DFT results

Ge2P6SiZn3 (C2, #5) | r2SCAN-L (remark: doubtful: it includes the strain energy of another functional's geometry) | energy of mixing from ZnGeP2 and ZnSiP2 in the P-4m2 structure: -0.429 meV/atom